Simulation summary

compound  space group  case  method  remark  lowest resonant phonon-scattering frequency, sharp or broad, from the scattering phase shifts [THz]
4H-silicon carbide  #186  Mn atom occupying a Si lattice site (MnSi), 4H polytype, quasi-cubic (k) Si site, charge -2, 5 unpaired electrons  r2SCAN + T-matrix  not checked against measurements; the defect's scattering is probably a little low; a charged defect's resonance can depend on the cell's size; leaves out scattering by the defect's spin or reorientation  5.6